DFT results

With GGA-PBEsol, we obtain for CdGeTeO6 (P312) a C33 of 146.0 GPa, a C44 of 39.04 GPa, a Poisson's ratio (Hill) of 0.313, a speed of sound (longitudinal, polycrystalline) of 5.735 km/s, a transverse elastic wave velocity in the polycrystal of 2.991 km/s and a Debye temperature from elastic wave velocities of 434.7 K.